Computed values

PBEsol on HSE06 geometries predicts that Mn on Ga's site next to a vacancy of N in wurtzite GaN (P63mc) (charge +2, spin 3/2, about Cs symmetry, nucleus: Ga with 3 N at 1.89 to 1.90 Å, 3.48 Å from the atom with the most spin, mean of 2 alike) (remark: may be spin-contaminated) has a ⁶⁹Ga quadrupolar coupling constant C_Q of 80.1 MHz and a local spin population from Voronoi analysis of -0.105 electrons.